Calculated properties

crystal & space group & system & functional & result & experiment \\
\hline
LaLuAl2O6 & R32 & - & PBE & softest optical mode frequency at q = 0 (negative if unstable) -109.0 cm^-1; mean high-frequency relative permittivity 4.441; static refractive index n(0) averaged over directions 2.107; double refraction (ne − no) -0.033 & - \\
w-BN & P63mc & +0.75% biaxial strain in the (0001) plane & PET-OMAD-S (machine-learned potential) & softest optical mode frequency at q = 0 (negative if unstable) 441.4 cm^-1 & - \\
LiBiO3 (lithium bismuthate) & P21/c, No. 14 & using the LiNbO3 cell parameters & LDA & calculated min. direct gap 0.738 eV & unstrained LiBiO3 (Pccn): band gap = 1.63 eV \\
BaRbFe4As4 & Cmmm, No. 65 & ↑↓↑↓ spin stacking of (001) planes & LDA & net magnetic moment μ 0.0 μB/atom & - \\